Computed values

When ScPd2Zn [I4/mmm] is calculated with r2SCAN, the reflectance at a wavelength of 450 nm is 47 %, the reflectance at a wavelength of 550 nm is 47 %, the reflectance at a wavelength of 633 nm is 54 % and the reflectance at a wavelength of 650 nm is 56 %.